Calculated properties

[scalar-relativistic CCSD(T)] isolated neutral Li–Ca diatomic system, energies in the center-of-mass system, collision at zero impact parameter, lowest state found (remark: not checked against measurements): minimum internuclear distance at a collision energy of 1 eV = 2.318 Å, minimum internuclear distance at a collision energy of 3 eV = 1.809 Å, minimum internuclear distance at a collision energy of 10 eV = 1.280 Å, minimum internuclear distance at a collision energy of 30 eV = 0.964 Å, minimum internuclear distance at a collision energy of 100 eV = 0.644 Å, minimum internuclear distance at a collision energy of 300 eV = 0.4198 Å
[scalar-relativistic MP2] isolated neutral F–Ge diatomic system, energies in the center-of-mass system, collision at zero impact parameter, lowest state found (remark: not checked against measurements): minimum internuclear distance at a collision energy of 1000 eV = 0.4136 Å, minimum internuclear distance at a collision energy of 3000 eV = 0.2695 Å
[scalar-relativistic PBE0] isolated neutral Cl–Cr diatomic system, energies in the center-of-mass system, collision at zero impact parameter, lowest state found (remark: not checked against measurements): minimum internuclear distance at a collision energy of 1000 eV = 0.4707 Å, minimum internuclear distance at a collision energy of 3000 eV = 0.3113 Å
[scalar-relativistic MP2] an isolated pair of neutral Rh and Os atoms, lowest electronic state found, head-on collision, by centre-of-mass energy (remark: not checked against measurements; lacks spin-orbit coupling, which matters here; far from CCSD(T), as second order isn't enough): minimum internuclear distance at a collision energy of 1 eV = 1.696 Å, minimum internuclear distance at a collision energy of 3 eV = 1.649 Å, minimum internuclear distance at a collision energy of 10 eV = 1.539 Å
[scalar-relativistic CCSD(T)] an isolated pair of neutral Na and Sr atoms, lowest electronic state found, head-on collision, by centre-of-mass energy (remark: not checked against measurements): minimum internuclear distance at a collision energy of 1 eV = 2.653 Å, minimum internuclear distance at a collision energy of 3 eV = 2.162 Å, minimum internuclear distance at a collision energy of 10 eV = 1.651 Å, minimum internuclear distance at a collision energy of 30 eV = 1.305 Å, minimum internuclear distance at a collision energy of 100 eV = 0.952 Å, minimum internuclear distance at a collision energy of 300 eV = 0.700 Å
[scalar-relativistic MP2] isolated neutral Ar–Br diatomic system, energies in the center-of-mass system, collision at zero impact parameter, lowest state found (remark: not checked against measurements): minimum internuclear distance at a collision energy of 1000 eV = 0.532 Å
[scalar-relativistic Hartree-Fock] an isolated pair of neutral Cr and Pd atoms, lowest electronic state found, head-on collision, by centre-of-mass energy (remark: not checked against measurements): minimum internuclear distance at a collision energy of 1000 eV = 0.601 Å, minimum internuclear distance at a collision energy of 3000 eV = 0.4188 Å
[scalar-relativistic PBE0] an isolated pair of neutral O and Ti atoms, lowest electronic state found, head-on collision, by centre-of-mass energy (remark: not checked against measurements): minimum internuclear distance at a collision energy of 1000 eV = 0.3619 Å, minimum internuclear distance at a collision energy of 3000 eV = 0.2231 Å